When SrPb3Se4 in Pm-3m, #221 is calculated with DFT-PBE (remark: doubtful), the ΔH_mix relative to SrSe (Fm-3m) and PbSe (Fm-3m) is -1.844 meV per atom.